HfZrSi2O8 in No. 3 | LDA | conduction-band effective mass 0.94 m_e
GeSiN2O in Cm, -1.5% biaxial strain in the (001) plane | PBEsol | lattice parameter a 5.552 Å | cell length b 8.975 Å | length of lattice vector c 5.010 Å | density ρ 3.851 g/cm³ | mean nearest-neighbor separation 1.706 Å | shortest Ge–neighbor distance in the first coordination shell 1.759 Å